Calculated properties

one-shot HSE06 on r2SCAN+rVV10 orbitals and geometries predicts that a free-standing (101)-oriented anatase TiO$_2$ film (I41/amd, 6 cation layers thick) (2 × 1 lateral supercell, no passivation, Sm_Ti ×2 and V_O ×1 per 39 Å² cell, dopants in the outermost cation plane) (remark: not checked against measurements; one-shot gaps come out too wide in this compound; the k-mesh can miss a band edge; 4f levels left out) has an electron affinity (EA) at the face closest to the dopants of 2.66 eV, a far-side electron affinity of 4.21 eV and a calculated bandgap (counting any surface states) of 4.18 eV.
G0W0@ωB97X-D3(BJ)//ωB97X-D3(BJ) predicts that gaseous Al(SH)3 (name: tris(sulfanyl)aluminium) (remark: not checked against measurements) has an ionisation energy of occupied level 8, counted from the highest, degenerate levels grouped of 23.0 eV.
PBEsol ΔSCF on r2SCAN+rVV10 geometries predicts that a surface F atom (bonded to Hf, and to Zr of the adsorbate; 0.8 Å below the adsorbate-free surface's top heavy atom; one of 2 alike) beside intact adsorbed ZrCl4 on a-HfO$_2$ (6.7 F/nm²) (areal coverage of 0.84 per square nanometer) (remark: its lab check passed, but had no case like this; one small patch, and a learned potential made the glass; the surface is metastable, as it has a lower form; a bond of the surface opens) has an E$_B$(F 1s) (adsorbate-free surface E$_{vac}$ = 0, calibrated to one experimental line) of 691.26 eV.
HSE06 on r2SCAN geometries gives an O atom (bonded to 1 In and 2 Ga; 3.42 Å from the defect) at interstitial H (charge -1; as a hydroxyl; nearest metals Zn at 2.4 Å, Ga at 2.4 Å, Ga at 2.4 Å, Ga at 2.5 Å and Ga at 2.7 Å) in amorphous indium gallium zinc oxide with an atomic ratio of In:Ga:Zn = 1:4:1 (remark: such values missed their lab check; a learned potential made the glass; metals trap two of the electrons, and in HSE06 such forms are almost never as stable as charge +1; includes a lasting rearrangement of the glass) a ¹⁷O C_Q of 4.66 MHz.
r²SCAN gives a C-for-O substitution complexed with a Sr-for-Hf substitution in ordered Hf$_{0.5}$Zr$_{0.5}$O$_2$ (Pc, no. 7) (polar orthorhombic phase, alternating Hf/Zr (001) layers, charge state -2, O site coordinated by 2 Hf (2.12–2.24 Å) and 2 Zr (2.15–2.26 Å)) (remark: such values missed their lab check, which had only other elements) a Zr 3d XPS binding energy shift from the pristine host (initial-state approximation, one atom 2.6 Å away from the defect center) of -1.24 eV and a Zr 3d XPS binding energy shift from the pristine host (initial-state approximation, one atom 2.8 Å away from the defect center) of -0.61 eV.
r2SCAN-D4/SMD//B3LYP-D4 gives the aqueous oxidation of the Si-Si bond of Si(OH)3-SiH2F (a cluster model of silicon) by HO2⁻ (3 further explicit waters, etchant at 1 mol/L, multistep oxidation) (remark: this method missed its lab check) an overall free-energy barrier ΔG‡ (25 °C, largest climb from the reactants or any earlier minimum) of 6.2 kJ mol⁻¹ and a log10(k$_{Eyring}$/s⁻¹) per bond at 25 °C with 1 mol/L etchant of 11.7.
r²SCAN predicts that Fe hopping between interstitial positions in Ti$_2$CN (I4$_1$/amd, no. 141) (alloy with ordered site occupancies) (remark: not checked against measurements) has a diffusion barrier along [100] of 0.40 eV, a migration barrier in all three dimensions of 1.06 eV and a solution energy at the highest saddle point, relative to bulk Fe of 6.89 eV.
BEEF-vdW on rev-vdW-DF2 geometries predicts that an ordered monolayer of the phosphonic acid C12H11O3P (R-PO(OH)2 → RPO3H* + ½ H2, R = biphenyl-4-yl) on pristine Au(111) (surface density 3.92 molecules per nm², 2 in each cell) (remark: this kind of calculation missed its lab check; such changes were mostly too negative; without the herringbone reconstruction) has a work function shift ΔΦ on coating of -0.67 eV.
harmonic transition-state theory on rev-vdW-DF2 predicts that the surface step SiI$_3$OC(CH$_3$)(CHC(CH$_3$)(O))* → acac* + SiI$_3$* on the Ni/Si-terminated NiSi(010) surface (axes b < a < c) (acac: acetylacetonate) (remark: this method missed its lab check on barriers; an adsorbate has partly split; it probably has a faster way to split; only an estimate, as no saddle converged) has a log10(k$_{rev}$/s⁻¹) at 300 °C, per site at unit coverages of -2.9.
rev-vdW-DF2 gives single H atom on CoAl(110) (Al/Co termination) with 6.6 preadsorbed CO per nm² (supercell area of 0.91 nm²) a net adsorbate charge (Bader partitioning of the electron density) of -0.44 e, a ΔΦ$_{ads}$ of 0.01 eV and a highest unscaled harmonic adsorbate frequency ω$_{max}$ of 1633 cm^-1.
RPBE//rev-vdW-DF2 predicts that HI on θ-CuAl$_2$(101), Al/Cu termination (remark: the same calculation in rev-vdW-DF2 missed its lab check; some starts fell apart, so it may be short-lived) has an adsorption energy (negative values indicate binding) of 0.07 eV.
rev-vdW-DF2//r2SCAN+rVV10 gives the reaction HI(g) → I(surface) + 1/2 H2(g) on I-adsorbed Nb(110) (θ = 3.3 I/nm², initially adsorbate-free surface) (0.92 nm² supercell) (remark: r2SCAN+rVV10 missed its lab check) a mean ΔE$_{rxn}$ from zero up to this coverage of -2.91 eV.
r²SCAN predicts that a vacancy of Ge next to interstitial F in diamond-cubic Ge (Fd-3m) (at the measured lattice, charge +1, Cs symmetry, atom: the defect's F, with 1 Ge as neighbours) (remark: a nearby empty level may soften the modes too much; the cell may be too small; may depend on the cell's size and k-points) has a highest local vibrational mode (LVM) frequency with only this atom allowed to move of 435 cm^-1, an Einstein-oscillator wavenumber ν̃_E for one atom vibrating along its second-stiffest axis in an otherwise rigid lattice of 127 cm^-1 and an Einstein-oscillator wavenumber ν̃_E for one atom vibrating along its axis of smallest force constant in an otherwise rigid lattice of 111 cm^-1.
LDA predicts that an SnS-type monolayer of SnTe (at +2% strain along the zigzag axis with the other axis held, relaxed from a polar start) (remark: not checked against measurements; it has no polar well) has a lattice constant along the armchair direction of 4.436 Å, a lattice constant along the zigzag direction of 4.525 Å, a vertical distance between the topmost and bottommost atoms of 3.09 Å, a polar displacement of the metal atoms along the armchair direction of 0.010 Å, an in-plane 2D stress along armchair (negative if compressive) of 0.54 N/m and an in-plane 2D stress along zigzag (negative if compressive) of 0.98 N/m.
LDA predicts that KNbO$_3$ (perovskite) ((111) film at +2% biaxial strain, space group Cm, pseudocubic axes a ≤ b ≤ c, single domain at 0 K and fixed strain) (remark: the same calculation in r2SCAN+rVV10 missed its lab check; the cell is polar, so this may be a frozen ferroelectric's response; r2SCAN+rVV10 missed a lab check of how strain shifts anatase's soft mode) has a change in out-of-plane polarization from 0 to 1 MV/cm, for the softer sign of the field of 4.18 μC/cm² and a capacitive energy density at 1 MV/cm (E ⊥ film plane, softer bias direction) of 2.08 J/cm³.
r²SCAN gives C on B's site next to interstitial H in BN (F-43m) (charge -2, C1 but nearly Cs symmetry, local vibrational mode: the 2nd highest of 3, a bend or wag of H across its bond to C) a vibrational frequency in the harmonic approximation of 1637 cm^-1.
HSE06 predicts that a Pd-for-Al substitution in AlN (N↑ − N↓ equivalent to 2 μB at q = -1 and 1 μB at q = -2) (remark: such barriers missed their lab check, and real ones can be far lower) has an electron capture barrier E$_b$ (classical, CCD, initial charge state q = -1) of 1.02 eV and an activation barrier for capture of an electron at charge -1, Marcus model of 0.82 eV.
DD-r2SCAN predicts that Be on Si's site next to Cl on C's site in 4H-SiC (P63mc) (in its lowest form at each charge) (remark: not checked against measurements) has a minimum principal component of the elastic dipole tensor, charge state -1, Fermi level at the valence band maximum (positive for expansion) of 10.6 eV, an elastic dipole P$_{mid}$ (intermediate eigenvalue, positive for outward expansion of the crystal), charge -1, E$_F$ = VBM of 14.1 eV and a largest elastic dipole eigenvalue at charge -1, Fermi energy at the valence-band maximum (positive if the lattice expands) of 16.6 eV.
GGA-PBEsol predicts that the band of the La-O stretch of OH bonded to two La and Mo (mixed with the antisymmetric La-O stretch of O bonded to three La and Mo; one mode per cell) at the reacting site after the step O-H* + MoO2Cl2 → O-MoO2Cl* + HCl on La$_2$O$_3$(0001) (hexagonal, hydroxylated, 10.0 OH/nm²) (1.2 nm² surface cell) (remark: one of several forms of this termination; the product may have lower forms) has a bond length averaged over the stretching bonds of 2.589 Å.
PBEsol on r2SCAN geometries gives an extra La atom in ordinary-density amorphous SiO$_2$ built by bond switching (most stable site in each amorphous cell, cell-averaged) (remark: not checked against measurements; the glass is a bond-switching model) a (+3/+1) level relative to the valence band maximum of 2.02 eV and a (+1/0) level relative to the valence band maximum of 4.68 eV.
ωB97M-V//ωB97X-D3(BJ) predicts that the gas-phase ligand exchange TaBr5 + BCl3 → TaBr4Cl + BBrCl2 (remark: not checked against measurements) has a TS enthalpy at 298 K relative to separated reactants (singlet pathway, step 1 of 2) of 1.3 kJ mol⁻¹.
r²SCAN predicts that a N-for-S substitution complexed with a S vacancy in tungstenite (WS$_2$) (P6$_3$/mmc, no. 194) (2H polytype, at the measured lattice, charge -1, C1 symmetry, atom: the defect's N, with 3 W as neighbours) has a highest local vibrational mode (LVM) frequency with only this atom allowed to move of 604 cm^-1, an Einstein-oscillator wavenumber ν̃_E for one atom vibrating along its second-stiffest axis in an otherwise rigid lattice of 594 cm^-1 and an Einstein-oscillator wavenumber ν̃_E for one atom vibrating along its axis of smallest force constant in an otherwise rigid lattice of 538 cm^-1.
harmonic transition-state theory on optB88-vdW//rev-vdW-DF2 gives AlI$_3$(ads) → AlI$_2$(ads) + I(ads) on Al-terminated Al$_3$Ti(110) at an I precoverage of 6.4 nm⁻² (supercell area of 1.4 nm²) (remark: the same calculation in rev-vdW-DF2 missed its lab check on clean surfaces' barriers; the layer has a lower arrangement that the search missed; the surface itself rearranges; the layer rearranges into a higher form than its reference, and a lower one may exist; only an estimate, as no saddle converged; may be too fast, as any rise to the separated fragments isn't counted) a log10 of the reactive sticking coefficient at 300 °C, neglecting site blocking by the layer of -18.1.
r2SCAN on HSE06 geometries gives an Au-for-Si substitution in zinc blende Si$_{0.5}$Ge$_{0.5}$ (an ordered alloy, charge 0, spin 1/2, about Cs symmetry, nucleus: Ge with 3 Si at 2.35 to 2.43 Å and 1 Au at 2.47 Å, 3.9 Å from the atom with the most spin) (remark: not the lowest state that a search found; the ground state is unsure; sensitive to the k-mesh) a Voronoi spin population of the atom of -0.069 electrons.
r²SCAN predicts that GaAs (F-43m) with B on 1.56% of the Ga sites (3.4×10²⁰ cm⁻³) (periodic array of neutral dopants, at the undoped r2SCAN lattice, no spin-orbit coupling) (remark: not checked against measurements) has a number of mobile carriers per dopant in the bands of the host of 0.00.
LAK on r2SCAN geometries gives an O atom (bonded to 3 In and 1 Ga; to 2 In and 1 Ga without the defect; 2.16 Å from the defect) at an O vacancy (charge +2; the missing O was bonded to 1 In and 2 Ga; nearest metals Ga at 1.7 Å, Ga at 2.2 Å, In at 2.3 Å, Zn at 3.1 Å and In at 3.3 Å) in amorphous indium gallium zinc oxide with an atomic ratio of In:Ga:Zn = 2:1:1 (remark: such values missed their lab check; a learned potential made the glass; includes a lasting rearrangement of the glass) a ¹⁷O C_Q of -1.67 MHz.
ωB97X-D3(BJ) predicts that the gas-phase ligand exchange TiF4 + Ga(CH3)3 → Ti(CH3)F3 + Ga(CH3)2F has a ΔS$_r$(T = 298 K, P = 1 bar) of 23.5 J/(mol K) and a zero-point energy difference (products minus reactants) of -1.8 kJ mol⁻¹.
HSE06 on r2SCAN geometries gives an H atom (of a hydroxyl; nearest O at 0.995 and 1.65 Å; its O has In at 2.10 Å (which has 6 O), In at 2.14 Å (5 O)) at interstitial H (charge +1; as a hydroxyl; nearest metals Zn at 2.6 Å, In at 2.6 Å, Ga at 2.6 Å, In at 2.7 Å and Zn at 2.8 Å) in InGaZnO$_4$ (amorphous) (remark: such values missed their lab check, which had only other elements; a learned potential made the glass; includes a lasting rearrangement of the glass) a ²H NMR quadrupolar coupling parameter C_Q of 0.200 MHz and an EFG asymmetry parameter η of 0.11.
r²SCAN predicts that an extra Ir atom in amorphous ZrSiO4 (charge +3, Fermi level at mid-gap, mean over cells' lowest sites) (remark: not checked against measurements; a learned potential made the glass) has a formation energy in the Ir-rich limit (bulk Ir reference) of 4.11 eV and a solution energy (atomic Ir reference) of -3.00 eV.
harmonic transition-state theory on r2SCAN+rVV10//rev-vdW-DF2 predicts that the reaction Ru(tmm)(CO)3* → Ru(CO)3* + tmm* on Ru(10-15) precovered with 8.9 NH per nm² (1.69 nm² cell, tmm: trimethylenemethane) (remark: the same calculation in rev-vdW-DF2 missed its lab check on clean surfaces' barriers; no saddle, as the path falls straight to the products; may be too fast, as any rise to the separated fragments isn't counted) has a 200 °C forward rate constant, log10(k/s⁻¹) of 13.0, a 300 °C forward rate constant, log10(k/s⁻¹) of 13.1, a 400 °C forward rate constant, log10(k/s⁻¹) of 13.1 and a log10 of the reactive sticking coefficient at 300 °C, neglecting site blocking by the layer of 0.0.
HSE06 on r2SCAN geometries gives an O atom (bonded to 3 In and 1 Zn; 3.26 Å from the defect) at an O vacancy holding one H (charge +1; as H on metal; the missing O was bonded to 1 Ga and 3 Zn; nearest metals Zn at 2.0 Å, Zn at 2.2 Å, Ga at 2.3 Å, Zn at 2.7 Å and Zn at 3.3 Å) in amorphous indium gallium zinc oxide with an atomic ratio of In:Ga:Zn = 2:1:2 (remark: such values missed their lab check; a learned potential made the glass) a ¹⁷O C_Q of -2.24 MHz.
transition-state theory on r2SCAN+rVV10 with PBEsol's prefactor predicts that an individual Hf atom on the (100) surface of Mo (remark: this method missed its lab check on barriers; probably depends on the cell's size; the slab's magnetism may be an artefact; the prefactor is assumed, and may be tenfold off) has a per-path rate constant for adatom exchange with a surface atom at 25 °C of 1.5e-13 s⁻¹, a per-path rate constant for adatom exchange with a surface atom at 100 °C of 1.7e-08 s⁻¹, a per-path rate constant for adatom exchange with a surface atom at 250 °C of 0.010 s⁻¹ and a per-path rate constant for adatom exchange with a surface atom at 400 °C of 16 s⁻¹.